Simulation summary

NbVCo2 in P4/mmm by r2SCAN meta-GGA => CIELAB lightness 78, CIE a* -1, yellowness (b*) -2, CIELAB chroma 2
Y3FeSe in P21/m by r2SCAN meta-GGA => mean atoms-in-molecules (AIM) basin volume for Y 21.7 Å3, mean atoms-in-molecules (AIM) basin volume for Fe 26.3 Å3, mean atoms-in-molecules (AIM) basin volume for Se 32.1 Å3
monoclinic Ba2AgZn3 in No. 8 by r2SCAN meta-GGA => imaginary part of the interband dielectric function at 0.5 eV 71, imaginary part of the interband dielectric function at 0.75 eV 54, imaginary part of the interband dielectric function at 1 eV 36, imaginary part of the interband dielectric function at 1.25 eV 22, imaginary part of the interband dielectric function at 1.5 eV 17, imaginary part of the interband dielectric function at 2 eV 18
rhombohedral Ba2Pd3Cu in No. 166 by r2SCAN meta-GGA => Re(ε) at 633 nm 4.8, imaginary part of the dielectric function at 633 nm 19